First-principles data

compound; symmetry; system; method; remark; result; expt.
Sn2GeSi11; P1; -; GFN1-xTB (tight binding); -; average DOS within approximately ±0.4 eV of the Fermi level 0.168 states/eV per atom; -
In₈P₇As; Pmmm; -; r²SCAN+SOC; -; average DOS within approximately ±0.4 eV of the Fermi level 0.424 states/eV per atom; -
MgZnGa; C2/m; -; PET-MAD-S 1.6 (machine-learned potential); without LO-TO splitting; top zone-centre optical mode 233 cm⁻¹; -
Mg₂Ni₃As; P6₃/mmc; indium-for-magnesium substitution (In(Mg)), 1 in 12; mBEEF; doubtful: it includes the strain energy of another functional's geometry; ΔE_sub 0.55 eV; -
MnAgAl₂; P4/mmm; (110) surface, 5.9 Å film; PBEsol; -; magnetization M 0.68 μ_B/atom; -
Sc5Hf3N8; R-3m; P substituting for N (next to 3 Hf and 3 Sc), 1 in 16; r2SCAN; -; "cell length a 6.448 Å; c-axis lattice parameter 15.79 Å; average nearest-neighbor distance at the 6-coordinate dopant site 2.397 Å; relative change in volume per atom 3.623 %"; -
dipalladium silicide; Fm-3m; (111) surface, 13.1 Å film; r2SCAN; -; work function φ 4.46 eV; Pd2Si (P-62m): work function = 5.1 eV
Sc₃Ti₂TaN₆; C2/m; vanadium-for-titanium substitution, 1 in 6; PBEsol; -; "cell length a 5.301 Å; unit cell dimension b 9.179 Å; c-axis lattice parameter 5.348 Å; average nearest-neighbor distance at the 6-coordinate dopant site 2.143 Å; relative change in volume per atom -0.444 %"; -
Zn₂SeTe; Cm; iodine-for-selenium substitution (I(Se)) (site 2 of 2), 25% I; r2SCAN; -; "cell length a 14.09 Å; unit cell dimension b 4.301 Å; c-axis lattice parameter 7.311 Å; average nearest-neighbor distance at the 4-coordinate dopant site 2.868 Å; relative change in volume per atom 6.763 %"; -
B2 ScAu; -; -; HSEsol; -; "average DOS within approximately ±0.2 eV of the Fermi level 0.480 states/eV per atom; average electron speed at the Fermi level 8.046 10⁵ m/s"; -
Ta₃Al₂; P4/mbm; (100) surface, 13.8 Å film; PBEsol; -; average DOS within approximately ±0.2 eV of the Fermi level 0.600 states/eV per atom; -
Ir₅Ge₇; I4mm; neutral germanium antisite on the iridium site (Ge(Ir)) (10-fold site), 36-atom cell; PBEsol; -; average DOS within approximately ±0.4 eV of the Fermi level 0.228 states/eV per atom; -